First-principles data

Mo adatom on free-standing 1L 1H-MoTe₂ with one top-face Te atom exchanged for O by rev-vdW-DF2 on r2SCAN+rVV10 geometries (remark: not checked against measurements) => ΔE‡ for passage through the sheet from the most stable site 3.96 eV
single Ir atom on suspended pristine single-layer 1H-WSe₂, 4% biaxial tension applied by RPBE on r2SCAN+rVV10 geometries (remark: not checked against measurements) => ΔE‡ for passage through the sheet from the most stable site 1.21 eV